Computed values

[GGA-PBE] ordered Hf0.75Zr0.25O2 in Amm2, +0.8% uniaxial strain along [100]: theoretical VBM–CBM gap = 4.38 eV
[PET-MAD-S 1.6 (machine-learned potential)] indium(III) antimonide: formation enthalpy = -0.24 eV per atom [experiment: formation enthalpy = -29.3 kJ/mol (zincblende, 298 K)]
[TPSS] intermetallic FeCoPd in P3m1 (remark: doubtful: it includes the strain energy of another functional's geometry): formation enthalpy = 0.09 eV per atom
[LDA (VWN)] V3S4Se2 in P-3m1: largest atomic spin magnetic moment = 0.000 μB